Computed values

compound  space group  case  theory  result
Zn3SSe2  #36  -  HSE06@PBE  theoretical min. direct gap 2.662 eV
ordered Sn0.3Ge0.4Si0.3  #160  sheared by +5.4% between the [1-100] and [0001] axes  PET-OMat-S (machine-learned potential)  energy relative to the unstrained structure 7.276 meV per atom; shear stress 1.601 GPa